Computed values

Q: What does ωB97X-D3(BJ) give for gaseous LaCl3(NHMe2)⁺ (doublet, in loosely held pieces, cation of: trichloro(dimethylamine)lanthanum)?
A: The Hirshfeld partial charge on lanthanum is 1.01 e, the Hirshfeld q_min(Cl) is -0.28 e, the Hirshfeld charge of the most positive chlorine atom is -0.27 e, the La Hirshfeld spin population is 0.00 and the Hirshfeld spin population per Cl atom is 0.00.